| Formula | Space group | System | Functional | Remark | Result | experimental value |
|---|---|---|---|---|---|---|
| cubic Pd | Fm-3m | - | SevenNet-l3i5 (machine-learned potential) | - | bulk modulus 166 GPa | bulk modulus = 180.8 GPa (fcc) |
| trigonal ThSn2O6 | P-31m | - | r²SCAN | - | ρ_calc 7.501 g/cm^3; average distance from each atom to its closest neighbor 2.100 Å; a 5.364 Å; unit-cell edge length c 5.024 Å; average nearest-neighbor distance at the 6-coordinate Sn site 2.068 Å | - |
| trigonal Ga4N3Sb | P3m1 | - | LDA | - | volume 14.8 Å³/atom | - |
| monoclinic ordered Sc2Se1.5Te1.5 | Cm | - | PBE+D3(BJ) | - | average distance from the Sc site to its first coordination shell 2.808 Å | - |
| orthorhombic ordered Sn0.25Ge0.75O2 | Cmmm | - | GGA-PBEsol | - | E_form -1.73 eV/atom | - |
| ZrCoN2 | R-3m | - | SevenNet-0 (machine-learned potential) | not the ground state; doubtful: it relaxed to a cell whose proportions differ from the given one's by over 8% | lowest optical phonon frequency at Γ (imaginary shown as negative) -154.2 1/cm | - |
| tetragonal Fe5Co2Pt3 | P4/mmm | - | GGA-PBE | - | ρ_calc 12.51 g/cm^3; average distance from each atom to its closest neighbor 2.555 Å; a 2.750 Å; unit-cell edge length c 17.25 Å; average nearest-neighbor distance at the 12-coordinate Pt site 2.713 Å | - |
| InGa5P6 | R3 | - | SevenNet-0 (machine-learned potential) | - | bulk modulus 72 GPa | - |
| orthorhombic HfMoSi4 | F222 | - | rev-vdW-DF2 | doubtful: it includes the strain energy of another functional's geometry | E_form -0.41 eV/atom | - |
| rhombohedral Sb2SeTe2 | R-3m | same cell size and shape as Ga2SeTe2 | r2SCAN+rVV10 | doubtful | density of electronic states g(E) within roughly 0.2 eV on either side of the Fermi level 0.054 states/eV per atom | - |
| tetragonal ZnTiCo6C2 | P4/mmm | - | GGA-PBEsol | - | E_form -0.18 eV/atom | - |
| cubic SrTiO3 | Pm-3m | -1% equibiaxial strain in (001) | PET-OMAD-S (machine-learned potential) | - | energy relative to the unstrained structure 2.788 meV atom⁻¹; mean in-plane stress σ∥ (positive = tensile) -3.881 GPa | - |